NiHoP2 in I-4m2 by r2SCAN meta-GGA -> plasma energy in r2SCAN 4.57 eV, resistivity at 300 K of a square wire 8 nm wide in r2SCAN 34.5 μΩ cm, phonon-limited resistivity at 77 K by Ziman's formula in r2SCAN 2.44 μΩ cm, rise of the phonon-limited resistivity with temperature at 300 K 0.384 % per K, Drude lifetime of the electrons at 300 K in r2SCAN 11.3 fs, ratio of the highest to the lowest resistivity by direction in r2SCAN 1.08